Computed values

| Crystal | Space group | System | Theory | Volume change on transformation to the PbFCl-type structure [%] | Calculated Kohn–Sham gap of the PbFCl-type polymorph relative to the original structure [eV] |
|---|---|---|---|---|---|
| cubic Bi1 Li1 Pt1 | F4̄3m | type: PbFCl | a second structure type | -11 | 0.00 |